## Mg3CdSTe3 [R3m]
PBEsol+D3(BJ) results
calculated smallest direct gap: 1.831 eV

## InCdBiBr4Cl2 [C2, monoclinic]
PBEsol results
formation energy: -0.93 eV/atom

## CaAg2GeSi [I4mm, tetragonal]
PBEsol results
volume: 19.2 Å³/atom

## Zr4B2TeSe [P-6m2]
MACE-MPA-0 (machine-learned potential) results
shear modulus (Hill average): 93.22 GPa
Young's modulus (Hill average): 229.5 GPa
elastic constant C11: 247.6 GPa
elastic constant C12: 70.71 GPa
elastic constant C13: 95.44 GPa
elastic constant C33: 264.6 GPa